Simulation summary

r2SCAN on HSE06 geometries predicts that N on the O site (N_O) in cubic Y2O3 (charge 0, spin 1/2, about C1 symmetry, nucleus: Y with 5 O at 2.24 to 2.35 Å and 1 N at 2.32 Å, 2.32 Å from the atom with the most spin) (remark: the isotropic part lacks core polarization) has a ⁸⁹Y isotropic hyperfine coupling constant of 6.95 MHz and a ⁸⁹Y dipolar hyperfine coupling constant T (A∥ = A_iso + 2T) of -0.42 MHz.

r2SCAN-D4/SMD//B3LYP-D4 gives Ga-O bond breaking by HF(aq) plus H3O⁺(aq) in Ga2O3 modeled as a Ga(OH)F(H2O)-OGa(OH)2(H2O) cluster (3 further explicit waters, etchant at 1 mol/L, its parts already together, a path on which the metal first binds the new group) (remark: this method missed its lab check; the metal has fewer neighbors than in many solids, so may react far more easily than its film; the metal may hold too few waters; ωB97M-V's barriers on metals are below measured ones; forms with a further bridge, which can be much lower, were left out) a Gibbs energy of activation at 25 °C taken as the largest increase from the reactants or any preceding minimum of 37.3 kJ mol⁻¹ and a common logarithm of the transition-state theory (TST) rate per bond per second with 1 molar pre-associated etchant at 25 °C of 6.3.